Formula, Space group, Theory, Result
Y(SeO3)F, P-1, DFT (r2SCAN), F 2p electron count per atom (filled states) 5.6; centroid of the occupied F 2p PDOS (E_VBM = 0) -3.46 eV
BaMgBiSb, I4/mmm, r²SCAN+rVV10, Ba 5p electron count per atom (filled states) 6.0; occupied Ba 5p band center relative to the Fermi level -13.76 eV; Bi 6s electron count per atom (filled states) 1.8; occupied Bi 6s band center relative to the Fermi level -10.30 eV; Bi 6p electron count per atom (filled states) 3.7; occupied Bi 6p band center relative to the Fermi level -1.77 eV
PbPd2Pa2S6, P-1, DFT (r2SCAN), Pb 6s electron count per atom (filled states) 1.9; centroid of the occupied Pb 6s PDOS (E_VBM = 0) -7.17 eV; Pb 6p electron count per atom (filled states) 1.5; Pd 4d electron count per atom (filled states) 9.2; centroid of the occupied Pd 4d PDOS (E_VBM = 0) -1.99 eV; Pa 6d electron count per atom (filled states) 2.7
Sr2CaBiO6, R-3, DFT (r2SCAN), Bi 6s electron count per atom (filled states) 0.9; occupied Bi 6s band center relative to the Fermi level -7.87 eV; Bi 6p electron count per atom (filled states) 1.1; occupied Bi 6p band center relative to the Fermi level -3.31 eV; O 2p electron count per atom (filled states) 5.1; occupied O 2p band center relative to the Fermi level -1.28 eV
ordered ScTe0.5Se0.375S0.125, R-3m, DFT (r2SCAN), Se 4p electron count per atom (filled states) 4.7; occupied Se 4p band center relative to the Fermi level -5.33 eV; S 3p electron count per atom (filled states) 4.6; occupied S 3p band center relative to the Fermi level -5.93 eV
CoPtB, Fdd2, DFT (r2SCAN), Co 3d electron count per atom (filled states) 7.8; occupied Co 3d band center relative to the Fermi level -2.05 eV; Pt 5d electron count per atom (filled states) 8.8; occupied Pt 5d band center relative to the Fermi level -4.02 eV; B 2p electron count per atom (filled states) 2.6; occupied B 2p band center relative to the Fermi level -4.72 eV
Na2CeSnCl8, P2/m, r²SCAN+rVV10, Cl 3p electron count per atom (filled states) 5.5; occupied Cl 3p band center relative to the Fermi level -3.12 eV
CsCdTiCl6, C2, r²SCAN+U+rVV10, Cl 3p electron count per atom (filled states) 5.6; centroid of the occupied Cl 3p PDOS (E_VBM = 0) -2.86 eV
Sr2ZnGe2Si, P63/mmc, DFT (r2SCAN), Si 3p electron count per atom (filled states) 4.3; occupied Si 3p band center relative to the Fermi level -2.22 eV
Eu(NH3)2(BH4)2, Pbcn, r²SCAN+rVV10, Eu 4f electron count per atom (filled states) 7.0; centroid of the occupied Eu 4f PDOS (E_VBM = 0) -0.14 eV; B 2p electron count per atom (filled states) 2.7; centroid of the occupied B 2p PDOS (E_VBM = 0) -5.86 eV
Mg6CuAg5, Cmmm, DFT (r2SCAN), Cu 3d electron count per atom (filled states) 9.9; occupied Cu 3d band center relative to the Fermi level -3.01 eV; Ag 4d electron count per atom (filled states) 9.9; occupied Ag 4d band center relative to the Fermi level -5.41 eV
Sc3CoGa, Fmmm, DFT (r2SCAN), Sc 3d electron count per atom (filled states) 1.9; occupied Sc 3d band center relative to the Fermi level -1.66 eV; Co 3d electron count per atom (filled states) 7.9; occupied Co 3d band center relative to the Fermi level -1.92 eV; Ga 4s electron count per atom (filled states) 1.2; occupied Ga 4s band center relative to the Fermi level -6.71 eV
C10H19NO, P21, r²SCAN+rVV10, C 2p electron count per atom (filled states) 3.0; centroid of the occupied C 2p PDOS (E_VBM = 0) -4.11 eV; H 1s electron count per atom (filled states) 0.7; centroid of the occupied H 1s PDOS (E_VBM = 0) -4.60 eV; O 2p electron count per atom (filled states) 4.7; centroid of the occupied O 2p PDOS (E_VBM = 0) -2.43 eV
V5NiPd4, P4/mmm, DFT (r2SCAN), V 3d electron count per atom (filled states) 3.9; occupied V 3d band center relative to the Fermi level -1.67 eV; Ni 3d electron count per atom (filled states) 8.8; occupied Ni 3d band center relative to the Fermi level -2.40 eV; Pd 4d electron count per atom (filled states) 9.2; occupied Pd 4d band center relative to the Fermi level -3.85 eV
Y2MgC, P63/mmc, DFT (r2SCAN), Y 4d electron count per atom (filled states) 2.0; C 2p electron count per atom (filled states) 3.4; occupied C 2p band center relative to the Fermi level -1.79 eV
LiScVF6, P42nm, r²SCAN+U, Sc 3d electron count per atom (filled states) 1.0; centroid of the occupied Sc 3d PDOS (E_VBM = 0) -7.08 eV; V 3d electron count per atom (filled states) 3.4; centroid of the occupied V 3d PDOS (E_VBM = 0) -0.79 eV; F 2p electron count per atom (filled states) 5.6; centroid of the occupied F 2p PDOS (E_VBM = 0) -6.39 eV